{"compound": "N2H4 on Ru(10-15) with 1.2 DMBD nm⁻² preadsorbed", "system": "1.69 nm² cell, dmbd: 2,3-dimethylbutadiene", "method": "r2SCAN+rVV10//rev-vdW-DF2", "remark": "the same calculation in rev-vdW-DF2 missed its lab check on clean surfaces; the clean surface's cell may differ in width", "change in adsorption energy from the clean surface (positive if weaker) [eV]": 0.18}
{"compound": "C2H5* on Mo(110) with C5H5 preadsorbed at 2.3 nm⁻²", "system": "1.75 nm² cell", "method": "rev-vdW-DF2", "remark": "this method missed its lab check on clean surfaces; the clean surface's cell may differ in width", "change in adsorption energy from the clean surface (positive if weaker) [eV]": 0.11}